{"compound": "hydroxylated monoclinic HfO2(001) surface (7.6 bridging OH/nm²)", "system": "Hf atom (in C9H24HfN3; bonded to 3 N, and to 3 O of the surface) of the adsorbed product of the step O-H* + Hf(NEtMe)4 → O-Hf(NEtMe)3* + HNEtMe, surface concentration Γ = 0.95 nm⁻²", "method": "PBEsol ΔSCF on r2SCAN+rVV10 geometries", "remark": "not checked against measurements; the product may have lower forms; less sure for a transition metal in a compound", "core-level Hf 4f7/2 binding-energy shift (relative to Hf bonded to 4 N in gaseous Hf(NEtMe)4) [eV]": 0.42}